First-principles data

optPBE-vdW gives GaIn₃AlN₅ (gallium indium aluminum nitride) [R3m] (-2.25% uniaxial strain along [11-20]) (remark: doubtful: the gap is so narrow that the bands may be crossed or inverted) a calculated smallest direct gap of 0.115 eV.